Computed values

When AuCuSn2 (P-3m1) is calculated with GGA-PBE, the compression modulus is 76 GPa.

When the (110) surface of VMn (Pm-3m) (8.0 Å film) is calculated with PET-MAD-S 1.6 (machine-learned potential), the surface energy per unit area is 3.54 J/m^2.

When a neutral Cu-on-Pt antisite (Cu_Pt) in L11 PtCu (supercell size: 32 atoms) is calculated with GGA-PBEsol, the average DOS within approximately ±0.4 eV of the Fermi level is 0.509 states/eV per atom.

We ran GGA-PBE on the (11-20) surface plane of α-zirconium (P63/mmc) (t_film = 4.8 Å) and found that its average DOS within approximately ±0.2 eV of the Fermi level is 1.757 states/eV per atom.

When Ta substituting for W (site 2 of 3) in WMoSi4 (P2) (1 in 6) is calculated with GGA-PBE, the substitution energy is -0.57 eV.

We ran GGA-PBE on the (1 1 0) surface plane of Mo2Pt3Pd (Pmm2) (t_film = 9.0 Å) (remark: doubtful: it includes the strain energy of another functional's geometry) and found that its surface energy per unit area is 2.01 J/m^2.

When a freestanding sheet of Ge4NF4Cl (Cm) (layer count 2) is calculated with rVV10 (remark: doubtful), the ionization energy is 4.03 eV.

When the (1 1 0) surface plane of rock salt barium selenide (t_film = 14.1 Å) is calculated with PBE+D3, the electron affinity is 2.21 eV. When BaSe (cubic, Fm-3m) is measured, the electron affinity is 0.95 eV (298 K).

When a neutral S vacancy in BaNCSCl (P21/m) (30-atom cell) is calculated with HSE06, the calculated largest energy gap near the Fermi level is 5.308 eV and the calculated E_LUMO − E_HOMO is 5.308 eV.

We ran GGA-PBE on Al4Sb3As (P-43m) and found that its conduction-band effective mass is 0.17 m0.

When the (100) surface of Ru3RhCo2Al6 (P2/m) (12.4 Å film) is calculated with r²SCAN, the average DOS within approximately ±0.2 eV of the Fermi level is 0.604 states/eV per atom.

When a Hf-on-Mo substitution (Hf_Mo) (site 2 of 3) in Ti3Mo3C4Si2 (P3m1) (16.7% Hf doping) is calculated with GGA-PBEsol, the average DOS within approximately ±0.4 eV of the Fermi level is 0.446 states/eV per atom.

When Ga7HgAs8 (Cm) (near pair) is calculated with PET-OMat-S (machine-learned potential), the pair interaction energy (negative = attractive) is 0.146 eV.

When a (100) film of SrCaTi2O6 (about 8 Å thick, with S for the outermost O) is calculated with GGA-PBE, the ionization energy is 7.00 eV.

We ran MACE-MPA-0+D3(BJ) (machine-learned potential) on CuPt-ordered InSb0.5As0.5 and found that its formation enthalpy is -0.09 eV per atom.

When the (11-20) surface plane of ordered Si0.5Sn0.5 (P63mc) (d_slab = 6.3 Å, hydrogen termination) is calculated with GGA-PBEsol, the surface energy γ relative to the bulk crystal and gas-phase H2 is 0.309 J/m^2.